Computed values

* ZnC (space group P-3m1, No. 164), neutral v(C), C-rich environment, 36 atoms per supercell: rVV10 (remark: doubtful) formation energy E_f 5.86 eV
* CrCo3 (space group P4/mmm, No. 123), neutral v(Co) (next to 8 Co and 4 Cr), Co-rich environment, 32 atoms per supercell: PET-OMat-S (machine-learned potential) formation energy E_f 1.97 eV
* In2GaAl3P6 (space group P3m1), neutral Al vacancy (site 2 of 3), 36-atom cell, from the pure elements: DFT-PBEsol (remark: doubtful) formation energy E_f 4.68 eV
* InAl2BN4 (space group P-42m, No. 111), neutral v(Al), vs. pure elements, 64 atoms/cell: DFT-r2SCAN formation energy E_f 7.17 eV
* Cu2Ge (space group P4/nmm, No. 129), neutral Cu(Ge), Cu-rich environment, 24 atoms per supercell: DFT-PBEsol formation energy E_f 0.80 eV
* Ba3Rh2BiO9 (space group P-3m1), neutral C interstitial, 30-atom cell, from the pure elements: TM (remark: doubtful: it includes the strain energy of another functional's geometry) formation energy E_f -0.17 eV
* Y8GeP3Te4 (space group R-3m, No. 166), neutral Te(i), vs. pure elements, 32 atoms/cell: PET-OMat-S (machine-learned potential) formation energy E_f 2.82 eV
* Ti10AuSb5 (space group C2), neutral Sb vacancy (next to 10 Ti), 32-atom cell, from the pure elements: r²SCAN+SOC (remark: doubtful: it includes the strain energy of another functional's geometry) formation energy E_f 4.22 eV
* Sr2Au6AgZn (space group C2/m, No. 12), neutral v(Au) (site 1 of 2), vs. pure elements, 30 atoms/cell: DFT-PBEsol formation energy E_f 0.60 eV
* In2PSb (space group P1, No. 1), neutral Sb(In) (site 2 of 4), vs. pure elements, 32 atoms/cell: DFT-PBEsol (remark: doubtful) formation energy E_f 1.35 eV
* PtAg7 (space group Fm-3m, No. 225), neutral v(Pt), Pt-rich environment, 32 atoms per supercell: r²SCAN+SOC (remark: doubtful: it includes the strain energy of another functional's geometry) formation energy E_f 1.40 eV
* BaGaSnSb3 (space group P21/m), neutral Sb vacancy (next to 2 Ba, 3 Ga and 1 Sn), 24-atom cell, from the pure elements: DFT (LDA) (remark: doubtful: it includes the strain energy of another functional's geometry) formation energy E_f 1.67 eV
* SrAg6F8 (space group R-3, No. 148), neutral v(F) (7-fold site), vs. pure elements, 30 atoms/cell: DFT-HSE06 (remark: doubtful: it includes the strain energy of another functional's geometry) formation energy E_f 2.53 eV
* Hf3ZrS5Se3 (space group P3m1, No. 156), neutral S(Se) (site 2 of 3), vs. pure elements, 36 atoms/cell: DFT-PBEsol (remark: doubtful: it includes the strain energy of another functional's geometry) formation energy E_f -0.48 eV
* SnGe3Si12 (space group Cm, No. 8), neutral Si(i), vs. pure elements, 48 atoms/cell: DFT-r2SCAN formation energy E_f 3.11 eV
* Ga2Al2AsSb3 (space group Cm, No. 8), neutral Ga(Sb) (site 6 of 6), vs. pure elements, 48 atoms/cell: PET-OMat-S (machine-learned potential) formation energy E_f 1.65 eV
* Ti2Pd3Te8Se2 (space group P3m1, No. 156), neutral Ti(Pd) (site 3 of 3), vs. pure elements, 45 atoms/cell: HSE06+D3(BJ) (remark: doubtful: it includes the strain energy of another functional's geometry) formation energy E_f -1.16 eV
* ScAg2GaS4 (space group I-4, No. 82), neutral v(Ag) (site 1 of 2), vs. pure elements, 32 atoms/cell: DFT-HSE06 (remark: doubtful: it includes the strain energy of another functional's geometry) formation energy E_f 1.96 eV
* Ta3WSe8, neutral v(Ta) (site 1 of 3) in a sheet, vs. pure elements, 36 atoms/cell: DFT-HSE06 (remark: doubtful: it includes the strain energy of another functional's geometry) formation energy E_f 5.68 eV
* Zn2SnSe4 (space group P-42m, No. 111), neutral Sn(i), vs. pure elements, 28 atoms/cell: DFT (LDA) (remark: doubtful: it includes the strain energy of another functional's geometry) formation energy E_f 1.19 eV
* Ba2LaCo2TaO8 (space group P4/mmm), neutral O vacancy (next to 2 Co), 28-atom cell, from the pure elements: DFT-r2SCAN formation energy E_f 4.62 eV
* Pd5Zn (space group P-62m, No. 189), neutral v(Pd) (next to 10 Pd and 2 Zn), Pd-rich environment, 36 atoms per supercell: DFT-PBEsol formation energy E_f 1.49 eV
* SrSn2Te3 (space group Pmc21, No. 26), neutral v(Sn) (6-fold site), vs. pure elements, 24 atoms/cell: DFT-HSE06 (remark: doubtful: it includes the strain energy of another functional's geometry) formation energy E_f 0.99 eV
* Mg3Cd2ZnTe6 (space group P-4m2, No. 115), neutral Zn(Mg) (site 2 of 2), vs. pure elements, 48 atoms/cell: MACE-MPA-0+D3(BJ) (machine-learned potential) formation energy E_f 0.86 eV